First-principles data

orthorhombic BrClSn in Pnma, electron carriers; r2SCAN with spin–orbit coupling; thermoelectric power at room temperature and a carrier density of 1e+18 cm⁻³ -556 μV K⁻¹; thermoelectric power at room temperature and a carrier density of 1e+19 cm⁻³ -359 μV K⁻¹; thermoelectric power at room temperature and a carrier density of 1e+20 cm⁻³ -169 μV K⁻¹; thermoelectric power at room temperature and a carrier density of 1e+21 cm⁻³ -31 μV K⁻¹
LaSbF8 in P21/m, electrons; r2SCAN with spin–orbit coupling; thermoelectric power at room temperature and a carrier density of 1e+18 cm⁻³ -496 μV K⁻¹; thermoelectric power at room temperature and a carrier density of 1e+19 cm⁻³ -301 μV K⁻¹; thermoelectric power at room temperature and a carrier density of 1e+20 cm⁻³ -126 μV K⁻¹; thermoelectric power at room temperature and a carrier density of 1e+21 cm⁻³ -33 μV K⁻¹